Simulation summary

HSE06 hybrid DFT run on N dangling bond (backed by two Al and one Ga) with added H near the interface of SiO2 on the polar faces of Al0.25Ga0.75N, 1.0 Å inside Al0.25Ga0.75N from interface 2, SiO2/Al0.25Ga0.75N on the (000-1) N face (remark: one site in one model; a lower structure may be missing; not checked against measurements) finished: binding energy (positive if bound) relative to interstitial H 4.8 Å into the Al0.25Ga0.75N (Fermi level at the VBM of Al0.25Ga0.75N) = 1.48 eV, binding energy (positive if bound) relative to interstitial H 4.8 Å into the Al0.25Ga0.75N (Fermi level at mid-gap of Al0.25Ga0.75N) = 3.26 eV, binding energy (positive if bound) relative to interstitial H 4.8 Å into the Al0.25Ga0.75N (Fermi level at the CBM of Al0.25Ga0.75N) = 1.72 eV